{"formula": "the reaction HCOOH* → HCOO* + H* on Ru(10-15) precovered with 1.8 acac per nm²", "case": "1.69 nm² cell, acac: acetylacetonate", "xc": "rev-vdW-DF2", "remark": "this method missed its lab check on clean surfaces' barriers; the barrier may be far too high, as the path may not begin at the reactant's lowest pose", "activation energy from the adsorbed reactant [eV]": 0.44, "reverse barrier height, Eb,rev, from products at infinite separation on the surface [eV]": 1.60}
{"formula": "the reaction SiH3N(CH3)2* → N(CH3)2* + SiH3* on Ni/Si-terminated NiSi(111) precovered with 8.6 CO per nm²", "case": "1.16 nm² cell", "xc": "r2SCAN+rVV10//rev-vdW-DF2", "remark": "the same calculation in rev-vdW-DF2 missed its lab check on clean surfaces' barriers; the surface itself rearranges; the layer rearranges into a higher form than its reference, and a lower one may exist; only an estimate, as no saddle converged", "activation energy from the adsorbed reactant [eV]": 2.41, "TS energy vs. gas-phase reactant [eV]": 1.93}